DFT results

formula & system & method & remark & sextet–quartet electronic energy gap, E(sextet) − E(quartet) [eV] \\
\hline
gaseous W(N2)⁻ & quartet, anion of: (dinitrogen)tungsten & PBE0-D3(BJ)//ωB97X-D3(BJ) & a ground state's spin is unsure & 0.18 \\